DFT results

When Ag(001) bonded to YTaO4(−111) (M′-fergusonite type) is calculated with r2SCAN+rVV10 (remark: this method failed a lab check: a work of adhesion's change between two substrates), the work of separation is 0.61 J/m², the work of adhesion (at most twice the metal's surface energy) is 0.61 J/m² and the contact angle is 122 degrees.
When a MgTe2(100) (Pa-3)/PbSe(100) (Fm-3m) junction is calculated with r2SCAN+rVV10, the work of separation is 0.34 J/m², the shortest distance across is 3.24 Å and the interface dipole is 0.13 eV.
When CoAl(110) bonded to Ta2B(101) (CuAl2 type) is calculated with r2SCAN+rVV10, the work of separation is 4.26 J/m², the work of adhesion (at most twice the metal's surface energy) is 4.26 J/m², the contact angle is 53 degrees and the spacing is 1.83 Å.
When a GeSe(100) (Pnma)/BaF2(111) (Fm-3m) junction is calculated with r2SCAN+rVV10, the work of separation is 0.34 J/m², the shortest distance across is 2.61 Å and the interface dipole is 0.45 eV.
When Fd-3m PrMg2(100) on I-4 InPS4(100) is calculated with r2SCAN+rVV10 (remark: this method failed a lab check: work of separation), the work of separation is 1.90 J/m².
We ran r2SCAN+rVV10 on an AlAs(110) (F-43m)/CuAlSe2(110) (I-42d) junction and found that its work of separation is 1.52 J/m², its shortest distance across is 2.33 Å and its interface dipole is -0.08 eV.
When an InSb(110) (F-43m)/RbTbSe2(10-14) (R-3m) junction is calculated with r2SCAN+rVV10, the work of separation is 0.38 J/m², the shortest distance across is 2.79 Å and the interface dipole is 0.96 eV.
When a SrSn2As2(0001) (R-3m)/InSe(0001) (P-6m2) junction is calculated with r2SCAN+rVV10 (remark: this method failed a lab check: work of separation), the work of separation is 0.30 J/m².
We ran r2SCAN+rVV10 on a CdSiAs2(110) (I-42d)/MgGeAs2(110) (I-42d) junction and found that its work of separation is 1.57 J/m², its shortest distance across is 2.36 Å and its interface dipole is 0.11 eV.
We ran r2SCAN+rVV10 on Fm-3m TbAs(100) on P4/nmm BaZrN2(001) (remark: this method failed a lab check: work of separation) and found that its work of separation is 1.32 J/m².
When a ThSe(100) (Fm-3m)/WN(10-10) (P-6m2) junction is calculated with r2SCAN+rVV10, the work of separation is 2.12 J/m², the shortest distance across is 2.43 Å and the contact potential is -2.21 eV.
When Fm-3m MgO(100) on I-43d Bi4Ge3O12(110) is calculated with r2SCAN+rVV10, the work of separation is 0.92 J/m², the shortest distance across is 1.85 Å and the interface dipole is -1.23 eV.
We ran r2SCAN+rVV10 on a NiSb(10-10) (P6_3/mmc)/Sb2S3(101) (Pnma) junction (remark: this method failed a lab check: work of separation) and found that its work of separation is 0.49 J/m².
When an AuSn(10-10) (P6_3/mmc)/Pt3Te4(0001) (R-3m) junction is calculated with r2SCAN+rVV10, the work of separation is 0.71 J/m², the shortest distance across is 2.91 Å and the contact potential is -0.42 eV.
When I-42d CdSnAs2(110) on I-42d CuInTe2(110) is calculated with r2SCAN+rVV10, the work of separation is 1.13 J/m², the shortest distance across is 2.36 Å and the interface dipole is 0.07 eV.
We ran r2SCAN+rVV10 on Cu3Au(111) bonded to MgO(001) (rock salt type) (remark: this method failed a lab check: a work of adhesion's change between two substrates) and found that its work of separation is 0.74 J/m², its work of adhesion (at most twice the metal's surface energy) is 0.74 J/m² and its contact angle is 123 degrees.
When a TaO2(100) (P4_2/mnm)/Al(111) (Fm-3m) junction is calculated with r2SCAN+rVV10, the work of separation is 1.35 J/m², the shortest distance across is 1.80 Å and the contact potential is 0.30 eV.
When a TiGe2(010) (Fddd)/LaZn(100) (Pm-3m) junction is calculated with r2SCAN+rVV10, the work of separation is 2.60 J/m², the shortest distance across is 2.50 Å and the contact potential is 0.63 eV.
When a VN(100) (Fm-3m)/Cu2HgSiTe4(001) (I-42m) junction is calculated with r2SCAN+rVV10 (remark: this method failed a lab check: work of separation), the work of separation is 0.67 J/m².
We ran r2SCAN+rVV10 on I4/mmm WSi2(110) on I-42d MgSiAs2(100) (remark: this method failed a lab check: work of separation) and found that its work of separation is 1.78 J/m².
We ran r2SCAN+rVV10 on Cu3Au(111) bonded to N-ended Ta2N(−12−11) (ε-Fe2N type) and found that its work of separation is 2.64 J/m², its work of adhesion (at most twice the metal's surface energy) is 2.64 J/m², its contact angle is 51 degrees and its spacing is 1.39 Å.
We ran r2SCAN+rVV10 on an AgAlS2(101) (I-42d)/GeTe(11-20) (R3m) junction and found that its work of separation is 0.67 J/m², its shortest distance across is 2.42 Å and its interface dipole is 0.30 eV.
We ran r2SCAN+rVV10 on P4/nmm LiOH(001) on Cmcm MgTi2O5(110) and found that its work of separation is 0.61 J/m², its shortest distance across is 1.71 Å and its interface dipole is -1.91 eV.
We ran r2SCAN+rVV10 on P-3m1 PdTe2(0001) on Pnma YScO3(110) (remark: this method failed a lab check: work of separation) and found that its work of separation is 0.48 J/m².